Simulation summary

LDA gives the neutral V_S defect (site 2 of 2) in TiKS2 in R3m, #160 (28-site supercell, all Δμ = 0 relative to the elemental phases) (remark: doubtful: it includes the strain energy of another functional's geometry) a formation enthalpy of 3.74 eV. PBEsol gives the neutral V_Ir defect in IrMoSi in Pnma, #62 (24-site supercell, all Δμ = 0 relative to the elemental phases) a formation enthalpy of 2.26 eV. HSE06 predicts that the neutral V_Al defect (site 1 of 3) in Al5Rh6Ti in Cmmm, #65 (36-site supercell, all Δμ = 0 relative to the elemental phases) (remark: doubtful: it includes the strain energy of another functional's geometry) has a formation enthalpy of 2.13 eV. HSE06 gives the neutral In_Al defect (site 3 of 3) in Al3In3PSb5 in P3m1, #156 (36-site supercell, all Δμ = 0 relative to the elemental phases) (remark: doubtful: it includes the strain energy of another functional's geometry) a formation enthalpy of 0.11 eV. r²SCAN+rVV10 predicts that the neutral N_i defect in NbTi2CrN4 in R3m, #160 (32-site supercell, all Δμ = 0 relative to the elemental phases) (remark: doubtful: it includes the strain energy of another functional's geometry) has a formation enthalpy of 4.94 eV. PET-MAD-S 1.6 (machine-learned potential) gives a neutral C interstitial in Ta5TiC5Si in Cm (36-atom cell, from the pure elements) a formation enthalpy of 1.36 eV. r²SCAN predicts that a neutral S-on-Se antisite (site 1 of 7) in Zn8SSe7 in R3m (48-atom cell, from the pure elements) has a formation enthalpy of -0.26 eV. r²SCAN predicts that the neutral Co_Mn defect in CoMnP6 in C2/m, #12 (32-site supercell, all Δμ = 0 relative to the elemental phases) has a formation enthalpy of -0.83 eV. HSE06 gives a neutral As-on-Al antisite (site 7 of 7) in Al7P4As2Sb in R3m (56-atom cell, from the pure elements) (remark: doubtful: it includes the strain energy of another functional's geometry) a formation enthalpy of 2.85 eV. PBEsol gives the neutral V_Sb defect in IrSc6Sb2 in P31m, #157 (27-site supercell, all Δμ = 0 relative to the elemental phases) a formation enthalpy of 3.71 eV. LDA gives a neutral Te vacancy (4-fold site) in Ga2Te5 in C2/m (35-atom cell, Te-rich) (remark: doubtful: it includes the strain energy of another functional's geometry) a formation enthalpy of 1.75 eV. r²SCAN gives a neutral In interstitial in In5NP4 in Cm (30-atom cell, from the pure elements) (remark: doubtful: a reported test of magnetic order or of stability may not show what is said of it) a formation enthalpy of 0.67 eV. PBEsol gives the neutral H_i defect in Cd5STe4 in Cm, #8 (30-site supercell, all Δμ = 0 relative to the elemental phases) (remark: doubtful) a formation enthalpy of 1.50 eV. PET-OMat-S (machine-learned potential) predicts that the neutral Co_In defect in InCo3Y3 in Cmcm, #63 (42-site supercell, all Δμ = 0 relative to the elemental phases) has a formation enthalpy of 0.94 eV. r²SCAN predicts that the neutral Ge_Pd defect in PdMn2Sc3Ge3 in Amm2, #38 (36-site supercell, all Δμ = 0 relative to the elemental phases) (remark: not the ground state; doubtful) has a formation enthalpy of 1.76 eV. SevenNet-l3i5 (machine-learned potential) predicts that the neutral V_Pt defect (site 1 of 5) in Pt12TaSc3 in P4/mmm, #123 (32-site supercell, all Δμ = 0 relative to the elemental phases) has a formation enthalpy of 1.75 eV. PBEsol predicts that the neutral V_O defect (site 3 of 3) in PtNiLa2O6 in P21/c, #14 (40-site supercell, all Δμ = 0 relative to the elemental phases) has a formation enthalpy of 2.85 eV. MS1 gives the neutral H_i defect in CdMg2O3 in Cc, #9 (36-site supercell, all Δμ = 0 relative to the elemental phases) (remark: doubtful: it includes the strain energy of another functional's geometry) a formation enthalpy of 1.20 eV. PET-OMat-S (machine-learned potential) predicts that the neutral V_Ca defect in AlCuCa in I4/mmm, #139 (30-site supercell, all Δμ = 0 relative to the elemental phases) has a formation enthalpy of 2.29 eV. BLYP predicts that the neutral Y_i defect in ZrY3O in Pm-3m, #221 (40-site supercell, all Δμ = 0 relative to the elemental phases) (remark: doubtful: it includes the strain energy of another functional's geometry) has a formation enthalpy of 4.23 eV. vdW-DF2 predicts that the neutral Np_Al defect in Al3Np in Pm-3m, #221 (32-atom host supercell, Al-rich regime) (remark: doubtful: it includes the strain energy of another functional's geometry) has a formation enthalpy of 3.75 eV. SevenNet-0 (machine-learned potential) predicts that the neutral V_Ba defect (site 1 of 2) in InTi2Ba3O9 in P-3m1, #164 (30-site supercell, all Δμ = 0 relative to the elemental phases) has a formation enthalpy of 8.94 eV. HSE06 gives the neutral V_Pd defect in Cu5Pd4 in Immm, #71 (27-atom host supercell, Cu-rich regime) (remark: doubtful: it includes the strain energy of another functional's geometry) a formation enthalpy of 1.07 eV. r²SCAN+D3(BJ) predicts that a neutral Al-on-Ti antisite (site 3 of 5) in Ti5NbAl2C4 in P3m1 (48-atom cell, from the pure elements) has a formation enthalpy of 1.84 eV. r²SCAN+D4 gives the neutral V_La defect in AuLaOS in Cmme, #67 (32-site supercell, all Δμ = 0 relative to the elemental phases) a formation enthalpy of 11.13 eV. PET-OMat-S (machine-learned potential) predicts that the neutral Zn_Ti defect (site 1 of 2) in AlZnCo2Ir2Ti2 in P-4m2, #115 (32-site supercell, all Δμ = 0 relative to the elemental phases) has a formation enthalpy of 1.39 eV. PBEsol predicts that the neutral V_N defect in ZnHgC4N4Se4 in P1, #1 (28-site supercell, all Δμ = 0 relative to the elemental phases) (remark: doubtful: it relaxed to a cell whose proportions differ from the given one's by over 8%) has a formation enthalpy of 3.09 eV. AM05 predicts that the neutral Co_Hf defect (6-fold site) in Co4Hf3Si4 in Immm, #71 (33-site supercell, all Δμ = 0 relative to the elemental phases) (remark: doubtful: it includes the strain energy of another functional's geometry) has a formation enthalpy of 3.26 eV. PBEsol gives the neutral V_Pt defect (next to 8 Pt and 4 Y) in Pt6CrY in P4/mmm, #123 (32-site supercell, all Δμ = 0 relative to the elemental phases) a formation enthalpy of 1.31 eV. r²SCAN predicts that a neutral Cr vacancy (site 1 of 3) in Ta3VCr7Al in P3m1 (36-atom cell, from the pure elements) has a formation enthalpy of 2.71 eV. r²SCAN+D3(BJ) gives a neutral In vacancy (site 3 of 8) in In8P5As3 in P3m1 (48-atom cell, from the pure elements) (remark: doubtful: it includes the strain energy of another functional's geometry) a formation enthalpy of 4.05 eV. PBEsol predicts that the neutral V_Y defect in InZnY2 in Fm-3m, #225 (32-site supercell, all Δμ = 0 relative to the elemental phases) has a formation enthalpy of 2.14 eV.